{"compound": "hafnium(IV) oxide", "space_group": "Pbcn", "method": "DFT-PBEsol", "remark": "doubtful: two programs disagree under PBEsol", "highest Γ-point phonon frequency of the simulation cell [cm^-1]": 773.1}
{"compound": "Mo3WS4Se4", "space_group": "P1", "method": "r²SCAN+D3(BJ)", "highest Γ-point phonon frequency of the simulation cell [cm^-1]": 436.7, "mixing energy relative to MoSSe and WSSe in the Cm structure [meV/atom]": -1.79}
{"compound": "Ba4PdP", "space_group": "P2/m", "method": "DFT (r2SCAN)", "remark": "doubtful: the cell may not be fully relaxed", "highest Γ-point phonon frequency of the simulation cell [cm^-1]": 208.9}
{"compound": "SiGe3O8", "space_group": "P1", "method": "rigid-ion Morse (force field)", "highest Γ-point phonon frequency of the simulation cell [cm^-1]": 1103}
{"compound": "InAlSb2", "space_group": "P3m1", "method": "PET-MAD-S 1.6 (machine-learned potential)", "highest Γ-point phonon frequency of the simulation cell [cm^-1]": 308.4}
{"compound": "B1 strontium monosulfide", "method": "DFT (r2SCAN)", "highest Γ-point phonon frequency of the simulation cell [cm^-1]": 221.4}
{"compound": "CuInSO", "space_group": "C2/m", "method": "DFT (r2SCAN)", "highest Γ-point phonon frequency of the simulation cell [cm^-1]": 602.2, "mixing energy relative to CuInO2 and CuInS2 in the R-3m structure [meV/atom]": 50.77}
{"compound": "LiMgLaPd2", "space_group": "F222", "method": "PET-MAD-S 1.6 (machine-learned potential)", "highest Γ-point phonon frequency of the simulation cell [cm^-1]": 390.9, "mixing energy relative to Mg2LaPd2 and Li2LaPd2 in the I4/mmm structure [meV/atom]": -13.77}
{"compound": "strontium zirconium trioxide", "space_group": "P6_3/mmc", "method": "MACE-MPA-0 (machine-learned potential)", "highest Γ-point phonon frequency of the simulation cell [cm^-1]": 845.2}
{"compound": "manganese thiochromite", "space_group": "P-1", "system": "lattice parameters set to MnCr2Se4 values", "method": "PET-OMat-S (machine-learned potential)", "remark": "doubtful", "highest Γ-point phonon frequency of the simulation cell [cm^-1]": 294.9}
{"compound": "Al2Ge2Se3S", "space_group": "Fmm2", "method": "PET-MAD-S 1.6 (machine-learned potential)", "highest Γ-point phonon frequency of the simulation cell [cm^-1]": 462.1}
{"compound": "InNiBi", "space_group": "F-43m", "method": "PET-OMat-S (machine-learned potential)", "highest Γ-point phonon frequency of the simulation cell [cm^-1]": 148.6}